Within r²SCAN+rVV10, GdTlI$_{4}$ (P$\bar{1}$, No. 2) is found to have a magnitude of m$_{s}$(Gd) with SOC of 6.99 μ_B and a total spin magnetic moment with spin-orbit coupling of 6.98 μB per formula unit. Within r²SCAN, Zn$_{2}$PtRh (Fm$\bar{3}$m, No. 225) is found to have an enthalpy of formation of -0.58 eV/atom. Within r²SCAN, Ga$_{3}$ZnON$_{3}$ (P1, No. 1) is found to have a Zn 3d projected DOS at the Fermi level (states/eV per Zn atom) of 0.004, a Ga 4s projected DOS at the Fermi level (states/eV per Ga atom) of 0.00, a Ga 4p projected DOS at the Fermi level (states/eV per Ga atom) of 0.00, an O 2p projected DOS at the Fermi level (states/eV per O atom) of 0.00 and a N 2p projected DOS at the Fermi level (states/eV per N atom) of 0.010. The 119Sn Mössbauer spectrum of Sn$_{3}$Rh$_{2}$NiScLa$_{2}$ (Amm2, No. 38) was studied in r²SCAN, where its mean isomer shift δ with respect to CaSnO$_{3}$ or SnO$_{2}$ equals 1.79 mm/s.